First-principles data

formula & case & functional & remark & (-/2-) CTL below the CBM [eV] & (-/2-) CTL above the VBM [eV] \\
\hline
O interstitial in amorphous In-Ga-Zn-O (In:Ga:Zn = 3:1:1) & site forming a peroxide O–O dimer in charge state 0, first O bound to In (2.19 Å) and In (2.25 Å), second to Zn (2.05 Å) and In (2.23 Å) & HISS & a learned potential made the glass; not checked against measurements, and a related check on crystals missed; a single hole may be bound too weakly; one site in one model; includes a lasting rearrangement of the glass & 1.48 & 1.60 \\